Calculated properties

Calculations on Au2BiSb2 in R-3m with r2SCAN+rVV10 yield a mean Bader basin volume (Au) of 26.6 Å³, a mean Bader basin volume (Bi) of 25.4 Å³ and a mean Bader basin volume (Sb) of 28.5 Å³.

With r²SCAN, we obtain for monoclinic La3Co4Ga2 in C2/m a mean Bader basin volume (La) of 24.0 Å³, a mean Bader basin volume (Co) of 17.2 Å³ and a mean Bader basin volume (Ga) of 20.1 Å³.

With r²SCAN, we obtain for hexagonal Y3Mg3RhCuAl in P-6 a mean Bader basin volume (Y) of 17.9 Å³, a mean Bader basin volume (Mg) of 8.8 Å³, a mean Bader basin volume (Rh) of 38.2 Å³, a mean Bader basin volume (Cu) of 39.4 Å³ and a mean Bader basin volume (Al) of 40.6 Å³.

With r²SCAN, we obtain for orthorhombic Co6Al5Si in Cmmm a mean Bader basin volume (Co) of 16.4 Å³, a mean Bader basin volume (Al) of 4.8 Å³ and a mean Bader basin volume (Si) of 11.8 Å³.